Calculated properties

Calculations on palladium on the zinc site (Pd(Zn)) in ZnO (charge -1, spin 1/2, about Cs symmetry, nucleus: Zn with 4 O at 1.97 to 1.98 Å, 5.05 Å from the atom with the most spin) with r2SCAN on HSE06 geometries (remark: the isotropic part lacks core polarization) yield an isotropic hyperfine coupling constant of ⁶⁷Zn of 4.16 MHz and a Zn-67 anisotropic HFCC A_dip (A∥ = A_iso + 2A_dip) of 0.34 MHz.